Simulation summary

(021)-oriented ordered Cu₂Se₂.₅S₀.₅ surface [Pmmn, #59]
functional: r2SCAN meta-GGA
vacuum work function: 5.28 eV

(111)-oriented CdNa surface [Fd-3m, #227]
functional: r2SCAN meta-GGA
vacuum work function: 2.45 eV

Zr2Ge [I4/mcm], (312) surface
functional: r2SCAN meta-GGA
vacuum work function: 3.71 eV

(11-20)-oriented SnNi₂ surface [P6₃/mmc, #194], non-spin-polarized
functional: r²SCAN+rVV10
vacuum work function: 4.71 eV

(010)-oriented Ag₃MgLi surface [P2₁/m, #11]
functional: r2SCAN meta-GGA
vacuum work function: 4.02 eV

(102)-oriented Dy₂SbSe surface [Pmmn, #59]
functional: r2SCAN meta-GGA
vacuum work function: 3.14 eV

ZrTiAl [P63/mmc], (10-12) surface
functional: r²SCAN+rVV10
vacuum work function: 4.00 eV

(210)-oriented Zr₃Sc₂Ge₄ surface [P4₁2₁2, #92]
functional: r2SCAN meta-GGA
vacuum work function: 3.74 eV

(130)-oriented InHf₃N surface [Cmcm, #63]
functional: DFT (PBEsol)
vacuum work function: 3.95 eV

(10-14)-oriented Ga₅Ba₆N surface [R-3c, #167]
functional: r2SCAN meta-GGA
vacuum work function: 2.26 eV

(301)-oriented AuTa₈ surface [I4/mmm, #139]
functional: r2SCAN meta-GGA
vacuum work function: 4.70 eV

(30-32)-oriented TaZr₂B₆ surface [P6/mmm, #191]
functional: r2SCAN meta-GGA
vacuum work function: 4.02 eV